First-principles data

Formula; Symmetry; Theory; Result
Ca2Pt4Sn3; Cmce; r2SCAN; enthalpy of formation -0.8 eV per atom
BiSr6Sb2P; P2_1/c; r2SCAN+rVV10; "first-neighbor distance r(Sr–P) 2.97 Å; first-neighbor distance r(Sr–Bi) 3.24 Å; first-neighbor distance r(Sr–Sb) 3.30 Å"